gas-phase conversion of TaBr₂Cl₃ to TaBrCl₄ via protonolysis by HCl with release of HBr by ωB97M-V//ωB97X-D3(BJ) => Eckart κ(T) for the highest transition state at T = 100 °C 1.2, Eckart κ(T) for the highest transition state at T = 200 °C 1.1, Eckart κ(T) for the highest transition state at T = 300 °C 1.1, Eckart κ(T) for the highest transition state at T = 400 °C 1.1